Computed values

* the gas-phase ion-pair formation e⁻ + CF2Cl → CF2⁺ + Cl⁻ + e⁻: B2GP-PLYP-D3(BJ)//ωB97X-D3(BJ) (remark: not checked against measurements) thermodynamic threshold energy at 0 K 9.83 eV
* OH⁻ + Si(O)H fragmentation channel in DEA to gaseous Si(O)H(OH): B2GP-PLYP-D3(BJ)//ωB97X-D3(BJ) (remark: not checked against measurements) thermodynamic threshold energy at 0 K 3.64 eV
* gas-phase dissociative ionization e⁻ + Mo(O)Me → MoMe⁺ + O + 2 e⁻: CCSD(T)//ωB97X-D3(BJ) (remark: not checked against measurements; a large triples correction) thermodynamic threshold energy at 0 K 13.52 eV
* the gas-phase dissociative electron attachment e⁻ + C2HF5 → CF3 + CHF2⁻, parent molecule: pentafluoroethane: PBE0-D3(BJ)//ωB97X-D3(BJ) (remark: not checked against measurements) thermodynamic threshold energy at 0 K 3.38 eV